| crystal | space group | case | method | remark | result |
|---|---|---|---|---|---|
| gaseous Ca(allyl)2 | - | name: bis(allyl)calcium | ωB97M-V//ωB97X-D3(BJ) | - | ΔE$_{relax}$ (cation, neutral geometry → cation geometry) -0.54 eV |
| adatom of silicon on the (010)-oriented surface of CrB-type LuSi terminated by lutetium atoms | - | ideal cut, lowest-energy termination | r2SCAN | not checked against measurements; this ideal face wouldn't be stable in equilibrium | effective formation energy at 300 °C relative to the stoichiometric bulk crystal -0.43 eV |
| β-Si3N4 | P63/m | P on N's site, charge 0, C1 but nearly Cs symmetry | HSE06 at r2SCAN's lattice | - | average distance between the defect P atom and 3 neighboring Si atoms 2.100 angstrom |
| an isolated pair of neutral La and Hg atoms | - | lowest electronic state found, relative to the separate atoms | scalar-relativistic CCSD(T) | not checked against measurements | interaction energy ΔE$_{int}$ at 0.45 Å 6596.1 eV; interaction energy ΔE$_{int}$ at 0.5 Å 4784.4 eV; interaction energy ΔE$_{int}$ at 0.6 Å 2652.9 eV; interaction energy ΔE$_{int}$ at 0.7 Å 1534.4 eV; interaction energy ΔE$_{int}$ at 0.8 Å 932.3 eV; interaction energy ΔE$_{int}$ at 0.9 Å 580.0 eV |
| 4H-SiC | P63mc | Mo on Si's site, on the quasi-cubic site of Si, net spin 2 μB at charge 0 and 3 μB at charge -1 | r2SCAN | the spin is unsure; one charge would lose its carrier to a band; such barriers missed their lab check, and real ones can be far lower | ΔE$_{b}$ for electron capture, q = 0 (classical, from potential energy curves along the configuration coordinate) 0.12 eV; Marcus barrier for conduction-band electron capture by the 0 charge state 0.12 eV |
| non-crystalline Ta$_{2}$O$_{5}$ with 4.7 surface OH groups per square nanometer | - | tetrakis(dimethylamido)hafnium adsorbed on a full inhibitor layer of (dimethylamino)trimethylsilane (bound by SiMe3(NMe2) + H* → SiC3H9* + C2H7N; 3.9 per nm²), less one molecule per cell,, 1.27 nm² cell, gas at 10 Pa | transition-state theory on r2SCAN+rVV10 | not checked against measurements; one patch of a glass that a learned potential made; the slab has a lower form; with estimated vibrations | log10 of the equilibrium fractional coverage by the intact molecule at 250 °C, ignoring reactions -10.3 |
| one indium atom on an unsupported GaSe monolayer with one selenium vacancy on the upper side | - | where it lands from above | r2SCAN+rVV10 | - | In Bader charge 0.41 e; Hirshfeld spin population of In, N↑ − N↓ 0.19 Bohr magnetons; total magnetic moment 1 Bohr magnetons; nearest-neighbor In–Ga distance 3.01 angstrom |
| atomic oxygen on an unsupported MoSe$_{2}$ monolayer | - | coverage 0.66 per nm² | HSE06-D3//r2SCAN+rVV10 | not checked against measurements | E$_{slab}$+ads − E$_{slab}$ − E$_{ads}$,free -2.29 eV; adsorption energy relative to ½ O$_{2}$ 0.43 eV |
| α-AlF3(01-12) at its fivefold site | - | reaction Al* + pyridine(g) → Al(py)* (py = pyridine) at a top Al atom (originally bonded to 5 F), 1.92 nm² cell | rev-vdW-DF2//r2SCAN+rVV10 | not checked against measurements | energy change on ligand uptake -2.01 eV |
| O(2×2)/Ru(0001) surface with hcp-site O at 1/4 ML coverage | - | O atom (bonded to O, and to 2 Ru of the surface) of intact adsorbed O2, coverage 0.99 per nm² | RPBE ΔSCF on r2SCAN+rVV10 geometries | not checked against measurements; at best metastable, as a reacted form is lower | work-function-corrected O 1s binding energy shift vs. O with 2 bonded H neighbours in H$_{2}$O vapour (Φ of the adsorbate-free surface added) -3.64 eV |
| gas-phase ion-pair formation e⁻ + AsMe2 → AsMe⁺ + CH3⁻ + e⁻ | - | - | ωB97M-V//ωB97X-D3(BJ) | not checked against measurements | thermochemical reaction threshold ΔE(0 K) 10.97 eV |
| S in place of one W atom 4.4 Å below the W(110) surface | - | - | rev-vdW-DF2 | this method missed its lab check on pure metals | reaction energy for substituting S for W, consuming H$_{2}$S(g) and releasing H$_{2}$(g) and W(s) 2.08 eV |
| polar Pca2₁ HfO$_{2}$ containing Fe on 12.5% of cation sites together with compensating O-site vacancies on 3.12% of O sites | - | stress-free, one quasi-random Hf28Fe4O62 cell, single domain, axis 1 the long one and 3 along the polarization as counted from fluorite | HSE06 | not checked against measurements | piezo coefficient d33 -2.1 pm/V; piezo coefficient d31 -5.0 pm/V; piezo coefficient d32 -1.5 pm/V; piezo coefficient d15 -4.1 pm/V; piezo coefficient d24 4.1 pm/V; effective piezoelectric coefficient d33,f of a clamped film along c -3.60 pm/V |
| low-density amorphous InGaZnO$_{4}$ (5.24 g/cm³) | - | O atom (neighbours Zn at 1.98 Å (which has 4 O), Zn at 2.00 Å (5 O), In at 2.07 Å (5 O), In at 2.29 Å (4 O); 2.69 Å from the defect) at interstitial H (charge -1; as H on metal; nearest metals In at 1.8 Å, In at 2.9 Å, Zn at 3.3 Å, In at 3.4 Å and Zn at 3.5 Å) | HSE06 on r2SCAN geometries | such values missed their lab check; a learned potential made the glass; usually not the lowest form at this charge; the sign means little, as η is near 1 | nuclear quadrupole coupling constant C_Q of ¹⁷O 2.88 MHz; asymmetry parameter η of the electric field gradient tensor 0.98 |
| NH$_{3}$-assisted hydrolysis of the In–O bond in the In$_{2}$O$_{3}$ cluster model In(OH)$_{2}$(H$_{2}$O)-OIn(OH)$_{2}$(H$_{2}$O) in aqueous solution | - | 3 further explicit waters, etchant at 1 mol/L, hydrolysis | PBE0-D3(BJ)/SMD//B3LYP-D4 | this method missed its lab check; includes the metal's uptake of water; the metal may hold too few waters; forms with a further bridge, which can be much lower, were left out | ΔG(separated reactants → reactant complex) at 25 °C -41.2 kJ mol⁻¹; Gibbs free energy of activation for In–O bond cleavage at 25 °C relative to the separated reactants -6.0 kJ mol⁻¹; free energy of the product complex with respect to the isolated reactants at 25 °C -19.7 kJ mol⁻¹ |
| neutral Mn atom interacting with a neutral Ir atom in vacuum | - | lowest electronic state found, head-on collision, by centre-of-mass energy | scalar-relativistic MP2 | not checked against measurements; lacks spin-orbit coupling, which matters here; far from CCSD(T), as second order isn't enough | closest-approach distance at 3 eV 1.588 angstrom; closest-approach distance at 10 eV 1.448 angstrom |
| α-cristobalite SiO2(101) with 4.9 single silanols per nm² | - | surface O atom (bonded to Si, and to Hf of the adsorbate; 0.3 Å below the adsorbate-free surface's top heavy atom) beside the adsorbed product of the step O-HfI3* + NH3 → O-HfI2(NH2)* + HI (earlier: HfI4 binds at O-H and loses I as HI), coverage 0.61 per nm² | PBEsol ΔSCF on r2SCAN+rVV10 geometries | its lab check passed, but had no case like this; the product may have lower forms | O 1s core ionization energy (relative to the vacuum level of the surface with no adsorbate, calibrated using one experimental peak) 537.11 eV; XPS chemical shift of O 1s from the substrate component -0.83 eV |
| Mo | Im-3m | interstitial S at the 1/2⟨111⟩ 71° mixed dislocation, Burgers vector 1/2⟨111⟩, line along ⟨111⟩, glide plane (110), one defect per 8.1 Å of line | PBEsol | the same calculation in r2SCAN missed its lab check in other metals | defect–dislocation binding energy, positive for attraction 4.75 eV |
| Mo(HI)(NH)* → Mo(NH)* + HI* on the Mo/N-terminated β-Mo$_{2}$N(001) surface | - | - | optB88-vdW//rev-vdW-DF2 | the same calculation in rev-vdW-DF2 missed its lab check | reaction barrier measured from the adsorbed reactant 0.37 eV |
| single Au adatom on clean α-Al$_{2}$O$_{3}$(0001) | - | - | r2SCAN+rVV10 | this method missed its lab check on barriers | ΔE$_{hop}$, easy direction 0.244 eV |
| rock salt GaN with Mg on 8.33% of the cation sites and Nb on 4.17% of the cation sites | - | stress-free, one quasi-random Ga42Mg4Nb2N48 cell | LDA | the same calculation in r2SCAN+rVV10 missed its lab check | relative energy with respect to the wurtzite phase 694.9 meV per formula unit |
| La7Os4C9 | C2/m | r2SCAN structure, axes b < c < a | r2SCAN + Boltzmann transport with a constant mean free path | not checked against measurements | Δρ$_{⊥}$/ρ$_{0}$ (orbital, averaged over three axes, Bλ = 100 T·nm) 2.0 %; Δρ$_{⊥}$/ρ$_{0}$ (orbital, averaged over three axes, Bλ = 1000 T·nm) 48 %; orbital Δρ$_{∥}$/ρ$_{0}$ averaged over three axes at Bℓ = 100 T·nm 1.0 %; orbital Δρ$_{∥}$/ρ$_{0}$ averaged over three axes at Bℓ = 1000 T·nm 31 % |
| clean Cu(111) vs. amorphous SiO$_{2}$ with 4.1 OH/nm² | - | initial uptake of Hf(NO3)4 after the inhibitor butanethiol (100 Pa; a full layer wherever it stays), precursor at 10 Pa | transition-state theory on rev-vdW-DF2//r2SCAN+rVV10 (no better than guessing on published processes) | this method missed its lab check on sticking probabilities; first steps on ideal surfaces, not a film's selectivity; one patch of a glass that a learned potential made; the slab has a lower form; this approach missed its lab check on selectivity; uptake on Cu(111) may be too high | log10 of the relative uptake rate on Cu(111) versus SiO$_{2}$ at 150 °C -25.5; log10 of the relative uptake rate on Cu(111) versus SiO$_{2}$ at 250 °C -20.4 |
| zinc-blende SiGe | F-43m | B on Ge's site next to P on Si's site, an ordered alloy, in its lowest form at each charge | HSE06 | not checked against measurements | change in defect formation energy at -1.5% volumetric strain under hydrostatic deformation, charge state 0 -197 meV; change in defect formation energy at +1.5% volumetric strain under hydrostatic deformation, charge state 0 188 meV; formation energy at -2% (001) biaxial strain relative to the unstrained crystal, q = 0 -344 meV; formation energy at +2% (001) biaxial strain relative to the unstrained crystal, q = 0 318 meV; formation energy relative to the unstrained crystal at -1% strain under [110] uniaxial stress, defect charge 0 -81 meV; formation energy relative to the unstrained crystal at +1% strain under [110] uniaxial stress, defect charge 0 78 meV |
| ion-pair production in the gas phase (e + TiF$_{2}$(NH$_{2}$) → TiF$_{2}$⁺ + NH$_{2}$⁻ + e) | - | - | B2GP-PLYP-D3(BJ)//ωB97X-D3(BJ) | not checked against measurements | thermochemical reaction threshold ΔE(0 K) 11.32 eV |
| cubic BAs | - | N incorporated on the As sublattice (NAs), charge -1, 1 unpaired electron, N relaxed off the site, no free-carrier scattering, 1e20 defects/cm³ | HSE06 (partly with r2SCAN force constants) + T-matrix and Boltzmann transport | the same calculation in r2SCAN missed its lab check on dopants that give free carriers; leaves out scattering by the defect's spin or reorientation; from a small supercell, whose images affect the defect strongly | average inverse phonon lifetime due to defects at 1.5 THz 0.47 ns⁻¹; average inverse phonon lifetime due to defects at 2 THz 1.5 ns⁻¹; average inverse phonon lifetime due to defects at 3 THz 8.7 ns⁻¹; average inverse phonon lifetime due to defects at 4 THz 37 ns⁻¹; average inverse phonon lifetime due to defects at 6 THz 65 ns⁻¹; average inverse phonon lifetime due to defects at 8 THz 81 ns⁻¹ |
| O substituting for one Si atom at a depth of 0.5 Å in Si-terminated tetragonal MoSi$_{2}$(112) | - | O relaxes off the site | r2SCAN+rVV10 on rescaled rev-vdW-DF2 geometries | the same calculation in rev-vdW-DF2 missed its lab check on pure metals | reaction energy for substituting O for Si, consuming H$_{2}$O(g) and releasing H$_{2}$(g) and Si(s) 0.40 eV; energy change on moving the impurity to this site from an equivalent site 4.4 Å below the surface -3.21 eV |
| the gas-phase dissociative electron attachment e⁻ + HfMeCl2 → HfMeCl + Cl⁻ | - | - | B2GP-PLYP-D3(BJ)//ωB97X-D3(BJ) | not checked against measurements | thermochemical reaction threshold ΔE(0 K) 1.79 eV |
| neutral Ca atom interacting with a neutral Tc atom in vacuum | - | lowest electronic state found, relative to the separate atoms | scalar-relativistic MP2 | not checked against measurements | interaction energy ΔE$_{int}$ at 1.3 Å 27.70 eV; interaction energy ΔE$_{int}$ at 2.2 Å 0.303 eV |
| Pca21-phase ZrO$_{2}$ in which Ce fills adjacent cation planes normal to a in turn, on 12.5% of the cation sites | - | stress-free, Zr28Ce4O64 cell, uniform polarization reversal with the polar and spacer layers swapping roles | r2SCAN+rVV10 | not checked against measurements | polarization reversal barrier 25.9 meV per formula unit; relative energy of the reversed state (initial state = 0, dopants not redistributed) -0.1 meV per formula unit; P$_{s}$ along c (ΔP/2) 50.1 μC cm⁻² |
| wurtzite AlN with Ca on 16.7% of the cation sites and Zr on 16.7% of the cation sites | - | (0001) film at +1% biaxial strain, one quasi-random Al32Ca8Zr8N48 cell, single domain | PBEsol | the same calculation in r2SCAN+rVV10 missed its lab check | piezoelectric charge constant d$_{33}$,f of a clamped film, perpendicular to the film plane 11.91 pm/V |
| ZnO (wurtzite), Mg content 16.7% of cation sites | - | (0001) film at -1% biaxial strain, one quasi-random Zn40Mg8O48 cell | LDA | not checked against measurements | thickness-mode electromechanical coupling coefficient kt² 7.3 % |